Task: estimate the DFT (LDA) result for WGeSi [Cmcm] (+1.6% uniaxial strain along [100]).
Answer: lattice constant a 4.661 Å, lattice constant b 7.943 Å, lattice constant c 4.576 Å, density 11.16 g/cm³, mean distance to the nearest neighbour 2.610 Å and shortest distance from W to its first shell of neighbours 2.615 Å

Q: What does r2SCAN+D3(BJ)-ATM give for InAl$_{3}$N$_{4}$ [P3m1, No. 156] (pressure: 8 GPa)?
A: The static dielectric constant is 8.7.

Task: estimate the RPBE result for TiPd$_{2}$Zn [P4/mmm, No. 123].
Answer: calculated band gap 0.00 eV

Task: estimate the TPSS result for Ga$_{2}$AlNAs$_{2}$ [P3m1, No. 156] (+1.5% equibiaxial strain in (0001)).
Answer: density of states within about 0.2 eV of the Fermi level 0.096 states/eV per atom

Task: estimate the DFT-PBEsol result for CsRbSnI$_{6}$ [F$\bar{4}$3m, No. 216] (+0.75% equibiaxial strain in (111)).
Answer: lattice constant a 11.54 Å, density 4.742 g/cm³, mean distance to the nearest neighbour 3.135 Å, shortest distance from Sn to its first shell of neighbours 2.870 Å, longest distance from Sn to its first shell of neighbours 2.870 Å and strain normal to the (111) plane -0.442 %

Q: What does RPBE give for MgCdSe$_{2}$ [R3m, No. 160]?
A: The volume is 29.4 Å³/atom.

Q: What does PET-OMat-S (machine-learned potential) give for Cd4HgS5 [I-4m2]?
A: The volume is 26.3 Å³/atom.

Task: estimate the revTPSS result for TiZrN$_{2}$ [P$\bar{6}$m2, No. 187] ((10$\bar{1}$0) in-plane biaxial strain of +3%, no out-of-plane cell relaxation).
Answer: calculated band gap 0.00 eV